Simulation summary

## Tl3NbS4 in I-43m, holes
r2SCAN + spin-orbit coupling results
S (600 K, doping 1e+18 cm⁻³): 730 μV/K
S (600 K, doping 1e+19 cm⁻³): 532 μV/K
S (600 K, doping 1e+20 cm⁻³): 335 μV/K
S (600 K, doping 1e+21 cm⁻³): 144 μV/K

## scheelite-type ScVO4, electrons
HSE06 + spin-orbit coupling results
S (600 K, doping 1e+18 cm⁻³): -840 μV/K
S (600 K, doping 1e+19 cm⁻³): -641 μV/K
S (600 K, doping 1e+20 cm⁻³): -443 μV/K
S (600 K, doping 1e+21 cm⁻³): -248 μV/K

## Ca3InP3 in Pnma, electrons
r2SCAN + spin-orbit coupling results
S (600 K, doping 1e+18 cm⁻³): -520 μV/K
S (600 K, doping 1e+19 cm⁻³): -324 μV/K
S (600 K, doping 1e+20 cm⁻³): -147 μV/K
S (600 K, doping 1e+21 cm⁻³): -36 μV/K

## GaAl2Sb3 in Cc, electrons
HSE06 + spin-orbit coupling results
S (600 K, doping 1e+18 cm⁻³): -639 μV/K
S (600 K, doping 1e+19 cm⁻³): -442 μV/K
S (600 K, doping 1e+20 cm⁻³): -249 μV/K
S (600 K, doping 1e+21 cm⁻³): -92 μV/K

## Cu2GaAlS4 in I-42m, electrons
HSE06 + spin-orbit coupling results
S (600 K, doping 1e+18 cm⁻³): -408 μV/K
S (600 K, doping 1e+19 cm⁻³): -218 μV/K
S (600 K, doping 1e+20 cm⁻³): -90 μV/K

## MgZn2WN4 in I-42m, electrons
HSE06 + spin-orbit coupling results
S (600 K, doping 1e+18 cm⁻³): -568 μV/K
S (600 K, doping 1e+19 cm⁻³): -371 μV/K
S (600 K, doping 1e+20 cm⁻³): -191 μV/K
S (600 K, doping 1e+21 cm⁻³): -86 μV/K

## LiY(CN2)2 in Pbcn, electrons
r2SCAN + spin-orbit coupling results
S (600 K, doping 1e+18 cm⁻³): -754 μV/K
S (600 K, doping 1e+19 cm⁻³): -556 μV/K
S (600 K, doping 1e+20 cm⁻³): -360 μV/K
S (600 K, doping 1e+21 cm⁻³): -177 μV/K

## ZnIn2TeS3 in P1, holes
HSE06 + spin-orbit coupling results
S (600 K, doping 1e+18 cm⁻³): 594 μV/K
S (600 K, doping 1e+19 cm⁻³): 398 μV/K
S (600 K, doping 1e+20 cm⁻³): 220 μV/K
S (600 K, doping 1e+21 cm⁻³): 95 μV/K